## K2NiF4-type barium orthostannate, Rb substitutional on Ba, 1 in 10
DFT (PBEsol) results
total magnetization of the cell: 1 Bohr magnetons
maximum atom-resolved spin moment: 0.105 Bohr magnetons

## Nb5Sn (C2/m), Sb substituting for Sn, 1 in 4
DFT-LDA results
average DOS within approximately ±0.4 eV of the Fermi level: 0.880 states/eV per atom

## Rb2VSe5 (rubidium vanadium selenide) (C2, no. 5), (001) face, 4.9 Å film
HSE06 hybrid DFT results
remark: not the ground state
net magnetization: 0.1 Bohr magnetons per atom

## Ti5SbP2 (I4/mcm), Cl substituting for P, 12.5% Cl
DFT (PBEsol) results
average DOS within approximately ±0.4 eV of the Fermi level: 0.603 states/eV per atom

## La-Pd-Zn compound LaPdZn (Pnma, no. 62)
HSEsol results
theoretical band gap E_g: 0.0 eV

## VSiTe (P4/nmm, no. 129)
optPBE-vdW results
average DOS within approximately ±0.4 eV of the Fermi level: 0.639 states/eV per atom

## LiFeSi2O6 (C2/c), Mn substituting for Fe, 1 in 4
r2SCAN+rVV10 results
remark: not the ground state
substitution energy: -1.0 eV

## iridium tetrafluoride (Fdd2, no. 43), (010) face, 9.5 Å film
DFT (PBEsol) results
maximum atom-resolved spin moment: 1.321 Bohr magnetons

## Zr3TiIn3Se8 (zirconium titanium indium selenide) (R-3m, no. 166), neutral antisite Se on the Zr sublattice, 30-atom cell, from the pure elements
DFT-LDA results
remark: doubtful: it includes the strain energy of another functional's geometry
energy of formation: 3.3 eV

## In4GaAlSb6 (indium gallium aluminum antimonide) (Pmm2, no. 25), Cd substitutional on In (site 2 of 4), 1 in 8
DFT (PBEsol) results
average DOS within approximately ±0.4 eV of the Fermi level: 0.418 states/eV per atom

## InAu3Sn (Pmmn)
GAM results
average DOS within approximately ±0.2 eV of the Fermi level: 0.404 states/eV per atom

## SnGeSi6 (Pmm2, no. 25), neutral Sn vacancy, 32-atom cell
LAK results
maximum atom-resolved spin moment: 0.012 Bohr magnetons

## Hf2ZrIrAu2Al3 (Amm2, no. 38), Na substitutional on Zr, 1 in 4
r2SCAN meta-GGA results
substitution energy: 2.2 eV

## Ca-Y-Au compound Ca2Y2Au3 (R-3m, no. 166), (10-11) face, 8.5 Å film
SCAN+rVV10 results
average DOS within approximately ±0.2 eV of the Fermi level: 0.661 states/eV per atom

## Fe5Si (iron silicide) (P-3m1, no. 164)
DFT (PBEsol) results
mean atomic volume: 11 A^3/atom

## La-Au-Sn compound LaAuSn (F-43m, no. 216), (110) face, 12.2 Å film
HSE06 hybrid DFT results
theoretical band gap E_g: 0.0 eV